Calculated properties

| Formula | Space group | System | Functional | Remark | Surface formation energy [J/m^2] |
|---|---|---|---|---|---|
| Ba$_{2}$NiTeO$_{6}$ | C2/m, #12 | (11$\bar{1}$) facet | r2SCAN+U | - | 0.8 |
| Al$_{5}$AsP$_{4}$ | Cmc2$_{1}$, #36 | (310) facet | r2SCAN+rVV10 | - | 1.0 |
| La$_{4}$Ge$_{3}$ | I$\bar{4}$3d, #220 | (411) facet | r2SCAN | - | 1.1 |
| K$_{4}$ZnSeS$_{2}$ | P$\bar{1}$, #2 | (010) facet | r2SCAN | perhaps lowered by a distortion | 0.2 |